Simulation summary

At the scalar-relativistic ωB97M-V level, an isolated neutral B–As atom pair (lowest state found, classical two-body scattering using the repulsive portion of V(R), COM collision energy) (remark: not checked against measurements) shows a momentum-transfer cross section at 100 eV of 2.12 Å², a momentum-transfer cross section at 300 eV of 1.13 Å², a momentum-transfer cross section at 1000 eV of 0.517 Å² and a momentum-transfer cross section at 3000 eV of 0.206 Å².
According to scalar-relativistic MP2, an isolated pair of neutral Br and Cd atoms (lowest electronic state found, classical scattering by the repulsive part of the potential, by centre-of-mass energy) (remark: not checked against measurements) has a momentum-transfer cross section at 100 eV of 4.72 Å², a momentum-transfer cross section at 300 eV of 3.03 Å², a momentum-transfer cross section at 1000 eV of 1.71 Å² and a momentum-transfer cross section at 3000 eV of 0.889 Å².
According to scalar-relativistic MP2, an isolated neutral K–La atom pair (lowest state found, classical two-body scattering using the repulsive portion of V(R), COM collision energy) (remark: not checked against measurements; less sure, as one determinant describes the pair poorly) has a momentum-transfer cross section at 3000 eV of 0.725 Å².
At the scalar-relativistic ωB97M-V level, an isolated neutral Sc–Hg atom pair (lowest state found, classical two-body scattering using the repulsive portion of V(R), COM collision energy) (remark: not checked against measurements) shows a momentum-transfer cross section at 100 eV of 4.65 Å², a momentum-transfer cross section at 300 eV of 2.86 Å², a momentum-transfer cross section at 1000 eV of 1.58 Å² and a momentum-transfer cross section at 3000 eV of 0.838 Å².